At the r²SCAN on r²SCAN+rVV10 geometries level, an unsupported 8-cation-layer ZrO2 (111) slab cleaved from the monoclinic P21/c phase (with 4 × (O replaced by 2 F) on each face per 49 Å² cell) (remark: not checked against measurements) shows a surface energy (mean of both faces, relative to the crystal and free HF and H2O at 0 K) of -1.0 J/m², an energy relative to the bulk monoclinic (P21/c) phase and free HF and H2O at 0 K of -187.0 meV per cation, an energy change from the bare film (per O replaced by 2 F, taking up HF and giving off H2O, negative if favorable) of -1.781 eV and a magnitude of the difference between its faces' vacuum levels of 0.00 eV.
At the r²SCAN+rVV10 level, a freestanding MoSe2 monolayer with adsorbed NH3 (coverage 0.66 per nm², intact) shows a net Bader charge on the adsorbate of 0.02 e and a vacuum level shift on adsorption of -0.41 eV.
At the scalar-relativistic r²SCAN level, the H + Ca system (two neutral atoms in free space) (lowest electronic state found, spin-unrestricted) shows an expectation value of S² (0.25 Å apart) of 0.76, an expectation value of S² (0.3 Å apart) of 0.76, an expectation value of S² (0.35 Å apart) of 0.76, an expectation value of S² (0.4 Å apart) of 0.76, an expectation value of S² (0.45 Å apart) of 0.76 and an expectation value of S² (0.5 Å apart) of 0.76.
At the r²SCAN+rVV10//rev-vdW-DF2 level, the reaction TiCpCl3(g) + 5/2 [AlCl3]2(g) + 15/2 H2(g) → Al3Ti(s) + AlCp(g) + AlCl3(g) + 15 HCl(g) (remark: this method missed its lab check, putting depositions too far uphill) shows an electronic reaction energy of 20.49 eV, a reaction free energy with each gas at 1 bar (200 °C) of 16.07 eV, a reaction free energy with each gas at 1 bar (300 °C) of 15.18 eV and a reaction free energy with each gas at 1 bar (400 °C) of 14.30 eV.